DFT results

amorphous HfO2 with 6.7 OH per nm², reaction C8H11O2Si* + H2O → C8H12O3Si + H* at a full inhibitor layer of trimethoxy(phenyl)silane (bound by SiPh(OMe)3 + H* → SiC8H11O2* + CH4O; 2.5 per nm²), 1.19 nm² cell | rev-vdW-DF2//r²SCAN+rVV10 (remark: r2SCAN+rVV10 missed its lab check on layers' densities and losses; one patch of a glass that a learned potential made) | energy of the adsorbed products relative to the separated reactants 0.18 eV | overall reaction energy, separated reactants to separated products 1.12 eV | gaseous product desorption energy 0.94 eV